Q: What does DFT-r2SCAN give for an Y substitutional on Hf neighboring a N substitutional on O in hafnon (hafnium silicate) (most stable geometry for each charge state) (remark: the pair may not be bound; not checked against measurements)?
A: The charge-state transition level (-1/-2) referenced to the VBM is 2.30 eV, the pressure coefficient of the (-1/-2) charge transition level with respect to the valence band edge is 9 meV/GPa and the pressure coefficient of EC − ε(-1/-2) is 16 meV/GPa.

Q: What does HISS give for the H interstitial neighboring a P substitutional on Si in low quartz (silica) (spin-polarized, total moment 1 μB at charge state -1 and 0 μB at charge state -2, not the lowest-energy structure but a metastable one at charge state -1) (remark: one charge is never the lowest (negative U); the pair isn't bound at some charges; this method missed its lab check)?
A: The charge-state transition level (-1/-2) referenced to the VBM is 5.65 eV and the charge-state transition level (-1/-2) under the CBM is 3.33 eV.